Calculated properties

Within PBE+U, orthorhombic RbNiSiO4 in Pna2_1, No. 33 is found to have a ΔE_f of -2.2 eV/atom.